{"compound": "Rh2CoAs", "space_group": "I4/mmm, tetragonal", "method": "PBEsol", "cell volume per atom [Å^3/atom]": 12.9}
{"compound": "V4FeS4", "space_group": "I4/m, tetragonal", "method": "PBEsol", "cell volume per atom [Å^3/atom]": 13.4}
{"compound": "PdPt", "space_group": "Amm2, orthorhombic", "system": "in the unit cell of NiPt", "method": "r2SCAN", "mean nearest-neighbour distance [Å]": 2.639, "mean Pd-site bond distance (CN = 12) [Å]": 2.658}
{"compound": "In3S4", "space_group": "Fd-3m, cubic", "system": "+1% equibiaxial strain in (001)", "method": "r2SCAN", "D(E) averaged from about 0.4 eV below to about 0.4 eV above EF [states/eV per atom]": 0.331, "mean in-plane normal stress in the tension-positive convention [GPa]": 0.500}